Cu_Ga near the a-Al<sub>2</sub>O<sub>3</sub>/a-InGa<sub>3</sub>Zn<sub>2</sub>O<sub>8</sub> interface (at a depth of 0.4 Å in amorphous InGa<sub>3</sub>Zn<sub>2</sub>O<sub>8</sub> from interface 1, 4-fold coordinated by O) was studied in HSE (remark: one site in one model; a metastable level; the glass itself may hold the carrier; includes a wider rearrangement of the stack; not converged with the cell's size; its depth differs with its charge; includes rebonding), where its vertical CTL (+3 → +2) referenced to the VBM of a-InGa<sub>3</sub>Zn<sub>2</sub>O<sub>8</sub> equals 1.78 eV, its structural relaxation energy after vertical charging, q = +3 to q = +2 equals 1.22 eV and its ΔQ between the relaxed geometries of charge states +3 and +2 equals 4.9 amu^½ Å.